DFT results

[SevenNet-l3i5 (machine-learned potential)] monoclinic MgZnGeSe2S2 (C2): compression modulus = 35 GPa